Q: What does PBEsol on HSE06 geometries give for the complex formed by a Zn-for-Al substitution and a Zn-for-Al substitution in aluminum nitride (AlN) (charge -1, spin 1/2, about Cs symmetry, nucleus: Al with 4 N at 1.87 to 1.91 Å, 4.36 Å from the atom with the most spin, mean of 2 alike)?
A: The aluminum-27 nuclear quadrupole coupling eQV_zz/h is 3.18 MHz and the spin-up minus spin-down electron count in the atom's Voronoi cell is 0.002 electrons.